Computed values

Calculations on trigonal Al2 As1 B2 P3 [P3m1, #156] with LDA yield a density of states within about 0.2 eV of the Fermi level of 0.077 states/eV per atom.

With HSE06, we obtain for cubic copper [Fm-3m, #225] (uniaxially strained by +1% along [110]) a density of states within about 0.2 eV of the Fermi level of 0.224 states/eV per atom and a mean Fermi velocity of 14.51 10⁵ m/s.

Calculations on orthorhombic Au2 Zn1 [Cmc2_1, #36] (fixed Au2Al cell) with HSE06 yield a density of states within about 0.2 eV of the Fermi level of 0.299 states/eV per atom.

Calculations on NbIr4 [I4/m] with MS2 yield a density of states within about 0.2 eV of the Fermi level of 0.800 states/eV per atom.